Computed values

At the r²SCAN level, a Rh dopant on a Hf site in monoclinic HfO2 (net spin 3 μB at charge +2 and 2 μB at charge +1) (remark: the same atoms are lower as another defect; the spin is unsure; one charge would lose its carrier to a band) shows a mass-weighted displacement ΔQ between the charge states (+2/+1) of 1.53 amu^½ Å and a largest displacement of an atom between the charge states (+2/+1) of 0.10 Å.

At the DD-r²SCAN level, the complex formed by an interstitial Ni atom and S at a substitutional site in Si (net spin 0 μB at charge 0 and 1 μB at charge -1, in a metastable form at charge 0) (remark: it has rearranged away from the named sites) shows a mass-weighted displacement ΔQ between the charge states (0/-1) of 1.35 amu^½ Å and a largest displacement of an atom between the charge states (0/-1) of 0.09 Å.

At the DD-r²SCAN level, a Cd dopant on a Si site in beta-Si3N4 (space group No. 176) (net spin 1 μB at charge +1 and 2 μB at charge 0) (remark: the spin is unsure) shows a mass-weighted displacement ΔQ between the charge states (+1/0) of 4.42 amu^½ Å and a largest displacement of an atom between the charge states (+1/0) of 0.78 Å.

According to r²SCAN, Sn on Ga's site next to a vacancy of Ga in wurtzite GaN (space group P63mc) (net spin 3 μB at charge +1 and 2 μB at charge 0) (remark: the spin is unsure) has a mass-weighted displacement ΔQ between the charge states (+1/0) of 1.65 amu^½ Å and a largest displacement of an atom between the charge states (+1/0) of 0.12 Å.

According to HSE, a Br dopant on an O site in alpha-quartz SiO2 (net spin 0 μB at charge +1 and 1 μB at charge 0) has a mass-weighted displacement ΔQ between the charge states (+1/0) of 5.32 amu^½ Å and a largest displacement of an atom between the charge states (+1/0) of 0.89 Å.